We ran SOGGA11 on Sr2InBi5 (space group Cmmm) and found that its density of electronic states g(E) within roughly 0.2 eV on either side of the Fermi level is 0.593 states/eV per atom.

When WRhNi2 (space group P4/mmm) is calculated with HSE06, the density of electronic states g(E) within roughly 0.2 eV on either side of the Fermi level is 0.924 states/eV per atom, the ⟨v_F⟩ is 2.962 10⁵ m/s, the G_H is 77.91 GPa, the polycrystalline Young's modulus (Hill) is 213.9 GPa, the elastic tensor component C11 is 391.0 GPa and the elastic tensor component C12 is 226.7 GPa.

When YCoAlGa (space group Cmc21) is calculated with LDA, the density of electronic states g(E) within roughly 0.2 eV on either side of the Fermi level is 0.757 states/eV per atom.

We ran r2SCAN on In2NP (space group R3m) (at 8 GPa) and found that its density of electronic states g(E) within roughly 0.2 eV on either side of the Fermi level is 0.093 states/eV per atom.

When La2Ni4ZnGa3 (space group P-4m2) (uniaxial strain ε = -2.4% along [110]) is calculated with SCAN+rVV10, the density of electronic states g(E) within roughly 0.2 eV on either side of the Fermi level is 0.768 states/eV per atom.

When ZrCoNi (space group Cmcm) (keeping the TaCoNi lattice) is calculated with HISS, the density of electronic states g(E) within roughly 0.2 eV on either side of the Fermi level is 0.447 states/eV per atom.

When IrCu4Al2 (space group R-3m) is calculated with PBEsol, the density of electronic states g(E) within roughly 0.2 eV on either side of the Fermi level is 0.357 states/eV per atom.

When PdCoIn4 (space group P4/mmm) is calculated with HSE06, the density of electronic states g(E) within roughly 0.2 eV on either side of the Fermi level is 0.450 states/eV per atom.

We ran HSE06 on Pt3Ni4Sn (space group C2/m) and found that its density of electronic states g(E) within roughly 0.2 eV on either side of the Fermi level is 0.690 states/eV per atom.

When Cu4ZnGa3 (space group R-3m) (on the lattice of Co4ZnGa3) is calculated with HSE03, the density of electronic states g(E) within roughly 0.2 eV on either side of the Fermi level is 0.164 states/eV per atom.

When BaLaMn2S5 (space group P4/mmm) (biaxially strained by +1.5% in the (001) plane) is calculated with OFR2, the density of electronic states g(E) within roughly 0.2 eV on either side of the Fermi level is 0.198 states/eV per atom, the spin polarisation of the electronic states near the Fermi level is 54.47 % and the max. atomic spin moment m_s is 3.934 μ_B.

When TaCd (space group Cmme) is calculated with r2SCAN, the density of electronic states g(E) within roughly 0.2 eV on either side of the Fermi level is 0.448 states/eV per atom and the ⟨v_F⟩ is 5.515 10⁵ m/s.

When Ca4Zn2N2BiSb (space group P4/mmm) is calculated with LDA, the density of electronic states g(E) within roughly 0.2 eV on either side of the Fermi level is 0.118 states/eV per atom.

We ran r2SCAN+SOC on AuIn (space group Pnma) and found that its density of electronic states g(E) within roughly 0.2 eV on either side of the Fermi level is 0.271 states/eV per atom.

When ScBi2Se4 (space group R-3m) is calculated with r2SCAN, the density of electronic states g(E) within roughly 0.2 eV on either side of the Fermi level is 0.439 states/eV per atom.

We ran rSCAN on a two-dimensional (2D) nanosheet of Ta3TeSeS4 (remark: doubtful) and found that its density of electronic states g(E) within roughly 0.2 eV on either side of the Fermi level is 0.578 states/eV per atom.